Simulation summary

According to DD-PBE0 on HSE06 geometries, the Zr_Hf–Y_Hf pair in o-hafnium oxide (space group No. 29) (charge 0, spin 1/2, about C1 symmetry, nucleus: O with 2 Hf at 2.02 to 2.13 Å and 1 Y at 2.43 Å, 2.35 Å from the atom with the most spin) (remark: the electron may be partly the host's own) has an isotropic ¹⁷O HFCC of -38.1 MHz, a ¹⁷O anisotropic hfi parameter (A∥ − a)/2 of -58.2 MHz, a quadrupolar coupling constant χ of oxygen-17 of -5.97 MHz and a ∫(ρ↑ − ρ↓) dV over the atom's Voronoi cell of 0.362 electrons.
According to DD-r2SCAN, a Pt_Mg center in magnesium oxide (net spin 1 μB at charge -1 and 0 μB at charge -2) (remark: one vibration describes it poorly; such barriers missed their lab check, and real ones can be far lower) has a classical activation energy for electron capture at charge -1, from the CC diagram of 0.04 eV, a Marcus electron-capture barrier, q = -1 of 0.02 eV and an Eb (Marcus), hole capture, q = -2 of 1.97 eV.
According to HSE06, N on O's site near the interface of SiO2 on the polar faces of GaN (5.8 Å into the amorphous SiO2 from interface 1, the Ga face, (0001), of GaN against SiO2, at a site bonded to 2 Si) (remark: one site in one model; this method missed its lab check) has a trap energy ET − EV for the 0/-1 transition, with respect to the a-SiO2 valence band of 3.72 eV and an EC − Et (0/-1, a-SiO2) of 3.75 eV.
At the HSE06 on r2SCAN geometries level, an O atom (bonded to 3 In and 1 Zn; 2.86 Å from the defect) at interstitial H (charge +1; as a hydroxyl; nearest metals Zn at 2.3 Å, Zn at 2.3 Å, Zn at 2.6 Å, Zn at 2.9 Å and In at 3.0 Å) in amorphous In-Zn-O with In:Zn = 1:1 (remark: such values missed their lab check; a learned potential made the glass) shows a ¹⁷O C_Q of 2.25 MHz.